Formula; Space group; System; Functional; Remark; Base-10 logarithm of the solid solubility of chlorine at 100 °C in atoms per matrix atom; Base-10 logarithm of the solid solubility of chlorine at 400 °C in atoms per matrix atom; Base-10 logarithm of the solid solubility of chlorine at 800 °C in atoms per matrix atom
cubic intermetallic Ni3Al; Pm-3m, no. 221; Cl at an interstitial site (Cl(i)), under 1 bar of Cl2, if no compound forms; DFT-r2SCAN; "not checked against measurements; run without spin, though r2SCAN would give the crystal moments; the small cell strains the interstitial, raising its energy"; -60.6; -35.6; -24.0
cubic intermetallic PtAl2; Fm-3m, no. 225; Cl at an interstitial site (Cl(i)), under 1 bar of Cl2, if no compound forms; RPBE on rescaled r2SCAN geometries; "not checked against measurements; a lower, broken-up form of the interstitial isn't counted"; -37.3; -21.8; -14.6